First-principles data

DFT (r2SCAN) run on Br-doped CdTe (F-43m, 9.0×10²⁰ cm⁻³, 6.25% of Te sites substituted), periodic dopant array, charge state q = 0, cell fixed to the undoped r2SCAN+rVV10 lattice, no SOC (remark: the same calculation in HSE06 missed its lab check) finished: rise of the absorption edge (undoped host with as many electrons in rigid bands) = 1.275 eV, optical effective mass (undoped host with as many electrons in rigid bands) = 0.368 m_e, unscreened plasma energy (undoped host with as many electrons in rigid bands) = 1.84 eV
rev-vdW-DF2 run on clean Si(100)-p(2×2) with buckled dimers, band of the Hf-N stretch of N bonded to two C and Hf (mixed with the symmetric Hf-C stretch of CH bonded to two C and Hf; the lower in wavenumber of 2 such; one mode per cell) at the reacting site after the step HfCp(NMe2)3 → Hf(C5H5)(NMe2)2* + NMe2*, cell area 1.2 nm² (remark: the product may have lower forms) finished: mean length of the stretching bonds = 2.032 Å
DFT (r2SCAN) run on cubic ordered Mg₀.₁₂₅Zn₀.₈₇₅Se (F-43m), Pb_Zn, ordered alloy, Wyckoff position 4b, coordinated by 4 Se at an average distance of 2.47 Å finished: Bader charge of the Pb atom (defect charge +2) = 1.03 e, Bader charge of the Pb atom (defect charge +1) = 0.94 e, Bader charge of the Pb atom (defect charge 0) = 0.90 e
LAK with a full core hole on r2SCAN geometries run on amorphous In-Zn-O with In:Zn = 1:3, O atom (neighbours In at 2.03 Å (which has 6 O), In at 2.07 Å (5 O), In at 2.10 Å (6 O)), quenched sample no. 7, free of defects, convolved with a 1 eV broadening function, energies calibrated on the observed peak of ZnO (remark: not checked against measurements; a learned potential made the glass) finished: peak cross-section of the O K-edge absorption (1st of 4 peaks) = 0.76 Mb, peak cross-section of the O K-edge absorption (2nd of 4 peaks) = 0.97 Mb, peak cross-section of the O K-edge absorption (3rd of 4 peaks) = 0.35 Mb, peak cross-section of the O K-edge absorption (4th of 4 peaks) = 0.36 Mb